First-principles data

crystal	symmetry	case	theory	remark	result	measured
L10 PtNi	-	(110) surface, 3.8 Å slab	SevenNet-0 (machine-learned potential)	-	surface formation energy 2.00 J/m^2	-
YSi₂TaO₈	#82	-	LDA	-	heat of formation -3.31 eV per atom	-
GeBiSbTe₄	#12	atomically thin sheet, number of layers: 2	HSE06	-	calculated band gap E_g 0.82 eV	bulk GeBiSbTe4 (trigonal, R-3m): band gap 0.2 eV
ordered Sn₀.₂₅Si₀.₂₅Ge₀.₅	#160	Ga_Sn, substituted fraction x = 1/7	PBE	-	density of states within about 0.4 eV of the Fermi energy 0.119 states/eV per atom	-
wurtzite AlP	-	(101̄0) surface, 10.1 Å slab	MS2	-	EA 3.76 eV	-
In3GaP2As2	Fmm2	-	PBE	-	mass per unit volume 4.919 g/cm^3; average distance from each atom to its closest neighbor 2.503 Å; length of lattice vector a 8.410 Å; b lattice parameter 8.440 Å; lattice parameter c 11.91 Å; average distance from In to its 4 nearest neighbors 2.624 Å	-
ScInO₃	#161	-	HSE03	-	calculated band gap E_g 4.20 eV	-
ZrSnO₄	#65	Sb_Sn, substituted fraction x = 1/4	WC	-	calculated max. energy gap near E_F 1.649 eV; calculated energy of the lowest unoccupied state relative to the highest occupied state 0.000 eV	-
cubic SrTiO₃	#221	Oᵢ⁰, pure-element reservoirs, 40-atom supercell	LDA	-	energy of formation 3.58 eV	-
Hf3Co2Si3	Cmcm	-	optB88-vdW	doubtful: it includes the strain energy of another functional's geometry	heat of formation -0.78 eV per atom	-
CuSn₄	#68	(110) surface, 5.6 Å slab	PBE	-	surface formation energy 0.34 J/m^2	-
HfSnSi2O8	Immm	-	MACE-MPA-0+D3(BJ) (machine-learned potential)	-	bulk modulus K 236 GPa	-